{"compound": "tetragonal AsCa2K2P", "space_group": "P4mm, No. 99", "method": "DD-r2SCANH", "calculated maximum gap around the Fermi energy [eV]": 2.930, "calculated HOMO-LUMO gap [eV]": 2.930}
{"compound": "monoclinic Fe3Ni", "space_group": "P2/m, No. 10", "method": "r²SCAN", "average DOS within approximately ±0.4 eV of the Fermi level [states/eV per atom]": 0.654, "spin polarization around the Fermi energy [%]": -59.21, "largest local magnetic moment (spin contribution) [Bohr magnetons]": 2.861}
{"compound": "CaZnSi", "space_group": "P63/mmc", "system": "neutral Zn vacancy, 54-atom cell", "method": "DFT-LDA", "average DOS within approximately ±0.4 eV of the Fermi level [states/eV per atom]": 0.260}
{"compound": "6R-tantalum diselenide", "system": "point defect Na_Ta (site 1 of 2), 1 out of 8", "method": "r2SCAN+rVV10", "substitution energy [eV]": 1.88}
{"compound": "(010) monoclinic BiSbSn2Te5 surface", "space_group": "Cm, No. 8", "system": "12.4 Å thick film", "method": "rSCAN", "remark": "doubtful: it includes the strain energy of another functional's geometry", "surface energy γ [J m⁻²]": 0.16}
{"compound": "ScAuZnIn", "space_group": "F-43m", "system": "Cu substituting for Zn, 1 in 8", "method": "r2SCAN+SOC", "remark": "doubtful: it includes the strain energy of another functional's geometry", "substitution energy [eV]": -0.19}
{"compound": "rhombohedral Cl6KNa2Sb", "space_group": "R3, No. 146", "system": "point defect Pb_Na (site 1 of 2), 1 out of 8", "method": "HSE", "remark": "doubtful: it includes the strain energy of another functional's geometry", "substitution energy [eV]": 3.64}
{"compound": "rhombohedral Cd2Se5Zn3", "space_group": "R3m, No. 160", "system": "point defect Bi_Cd (site 2 of 2), 1 out of 6", "method": "r²SCAN", "lattice constant a [Å]": 4.109, "cell length c [Å]": 51.93, "average distance from the dopant site to its 4 nearest neighbors [Å]": 2.861, "ΔV_atom/V_atom [%]": 1.250}
{"compound": "(110) tetragonal Al3Ni4Zn surface", "space_group": "P4/mmm, No. 123", "system": "4.0 Å thick film", "method": "SG4", "remark": "doubtful", "average DOS within approximately ±0.2 eV of the Fermi level [states/eV per atom]": 0.655}
{"compound": "tetragonal AlPd6Y", "space_group": "P4/mmm, No. 123", "system": "neutral point defect H_i, cell size N_atoms = 32", "method": "HSE", "average DOS within approximately ±0.4 eV of the Fermi level [states/eV per atom]": 0.383}
{"compound": "SiS2", "system": "(010) film, about 12 Å thick", "method": "GGA-PBEsol", "EA [eV]": 4.08}
{"compound": "orthorhombic AsIn7P6", "space_group": "Imm2, No. 44", "system": "point defect Si_In (site 3 of 4), 1 out of 14", "method": "r²SCAN", "lattice constant a [Å]": 4.208, "cell parameter along the b axis [Å]": 29.16, "cell length c [Å]": 5.886, "average distance from the dopant site to its 4 nearest neighbors [Å]": 2.354, "ΔV_atom/V_atom [%]": -1.252}
{"compound": "monoclinic Ca2RuSi2", "space_group": "C2/m, No. 12", "method": "GGA-PBEsol", "average DOS within approximately ±0.4 eV of the Fermi level [states/eV per atom]": 0.532}
{"compound": "L12 TiAl3", "space_group": "Pm-3m", "system": "Fe substituting for Ti, 1 in 8", "method": "r²SCAN", "average DOS within approximately ±0.4 eV of the Fermi level [states/eV per atom]": 0.489, "spin polarization around the Fermi energy [%]": -7.47, "net spin magnetization integrated over the cell [Bohr magnetons]": 3.345, "largest local magnetic moment (spin contribution) [Bohr magnetons]": 2.671}
{"compound": "hexagonal Mo2S8WZr", "space_group": "P-6m2, No. 187", "method": "r2SCAN+D3(BJ)", "lattice constant a [Å]": 3.261, "cell length c [Å]": 24.66}
{"compound": "Nb8Ni", "space_group": "I4/mmm", "method": "HISS", "average DOS within approximately ±0.2 eV of the Fermi level [states/eV per atom]": 0.686}